DFT results

Within HSE06 on r2SCAN+rVV10 geometries, a free-standing (110) film of 5 cation layers cut from cubic (Fm-3m) ZrO2 (bare, held to its symmetry) (remark: not checked against measurements; keeps its phase only while its symmetry is held) is found to have a surface energy (mean of both faces) of 1.5 J/m2, an energy relative to the bulk monoclinic (P21/c) phase of 863.8 meV per cation and a magnitude of the difference between its faces' vacuum levels of 0.00 eV.
Within LDA on r2SCAN+rVV10 geometries, a free-standing (100) slab of nonpolar orthorhombic (Pbcn) HfO2 with 6 cation layers (planes indexed using lattice constants 4.9, 5.7, 5.2 Å, after adsorption of 2 H2O on each face of the 30 Å² cell) (remark: the same calculation in r2SCAN+rVV10 missed its lab check) is found to have a surface energy (mean of both faces, relative to the crystal and free H2O at 0 K) of -0.4 J/m2 and an energy change from the bare film (per H2O taken up, negative if favorable) of -2.320 eV.
Within LDA on r2SCAN+rVV10 geometries, a freestanding (100)-oriented Hf0.5Zr0.5O2 thin film 6 cation layers thick, cut from the ferroelectric orthorhombic Pca2_1 phase (slab with 1 additional O per side in a 26 Å² cell forming surface peroxide, c as the polar axis, Hf planes alternating with Zr planes) (remark: not checked against measurements) is found to have a surface energy (mean of both faces, relative to the crystal and free O2 at 0 K) of 1.6 J/m2, an energy relative to the bulk monoclinic (P21/c) phase and free O2 at 0 K of 460.6 meV per cation, an energy of the crystal that it was cut from relative to the bulk monoclinic (P21/c) phase of 43.3 meV per cation, an energy change from the bare film (per O added as a peroxide, taking up O2, negative if favorable) of -0.396 eV and a vacuum level at the polarization's positive face minus that at its negative face of -0.17 eV.